Simulation summary

Within r²SCAN, oxygen incorporated on the phosphorus sublattice neighboring nitrogen incorporated on the phosphorus sublattice in zinc-blende GaP (charge -1, C1 symmetry, local vibrational mode: the highest of 5) (remark: the cell may be too small) is found to have a harmonic frequency of 529 1/cm, a harmonic mode frequency ω (64-site supercell, Brillouin zone sampled at one point) of 533 1/cm, a harmonic vibrational frequency with ¹⁸O substituted for ¹⁶O at the defect O atom of 528 1/cm and a localised-mode wavenumber in the harmonic approximation for ¹⁵N rather than ¹⁴N on the defect's N site of 511 1/cm.
Ir interstitial in a-Nb₂O₅ (charge state +1, EF at midgap, averaged over the lowest-energy site of each cell) was studied in HSE06 on r2SCAN geometries (remark: not checked against measurements; a learned potential made the glass; the glass settled further in some cells), where its E_sol vs. isolated Ir atom equals -5.18 eV.
Within PBEsol, Mo substituting for Ni at the Σ9 (221)[11̄0] symmetric tilt grain boundary in CsCl-type NiAl (areal solute density 1/0.74 nm⁻²) (remark: not checked against measurements) is found to have a lowest segregation energy, referenced to a substitutional site in bulk NiAl (negative values favour segregation) of -0.47 eV.
a Pca2_1 HfO₂ (101) slab in vacuum (8 cation layers) (bulk P along [001], HCl surface density of 1 per 36 Å² on each of the two faces) was studied in one-shot HSE06 on r2SCAN+rVV10 orbitals and geometries (remark: not checked against measurements; includes the effect of the field from its faces' net charge; the bare film is only metastable; it may have no barrier to the lower form; only metastable), where its reaction energy per HCl taken up by the bare film (negative if exothermic) equals -2.705 eV.
the Pd vacancy on Si-terminated MnP-type PdSi(100) (ideal cut) was studied in RPBE + transition-state theory with r2SCAN vibrations (remark: the same calculation in r2SCAN missed its lab check on pure metals' adatoms; its lowest form is Si vacancy plus Si on Pd's site; another, rearranged cut of this plane is lower; this ideal face wouldn't be stable in equilibrium), where its log10 of the defect diffusion coefficient in cm²/s at 300 °C perpendicular to [010] equals -11.9.
an isolated Mg adatom on H-terminated Ge(100)-(2×1) (one H per dimer atom) was studied in HSE06//r2SCAN+rVV10 (remark: the same calculation in r2SCAN+rVV10 missed its lab check on barriers), where its activation energy for adatom hopping along the easiest direction equals 0.094 eV and its hopping barrier in the direction with the second-lowest diffusion barrier equals 0.117 eV.
Within r²SCAN, Mg at the coincidence heterointerface of Rh(111) on Si-terminated 3C-SiC(111) (solute at an Rh site, 1.0 Å from the interface plane, 0.75 nm² of interface per solute atom, matching 4:3 surface unit cells, rotated 30°, SiC at 0.7% and 0.7% strain) (remark: not checked against measurements; an idealized interface, with no sites tried inside the SiC) is found to have a solute binding energy relative to a substitutional site in bulk Rh, negative if bound of -0.33 eV.
Within r²SCAN, polar orthorhombic (Pca21) ZrO2 with Ta on 6.25% of the cation sites and N on 3.12% of the anion sites (stress-free, one quasi-random Zr30Ta2O62N2 cell, uniform polarization reversal with oxygen crossing the cation planes, through Pbcm) (remark: not checked against measurements) is found to have an activation barrier for ferroelectric switching of 140.9 meV per formula unit, a total energy change on polarization reversal with the dopant configuration frozen of 7.0 meV per formula unit and a Ps = ΔP/2 along the c axis of 68.0 μC cm⁻².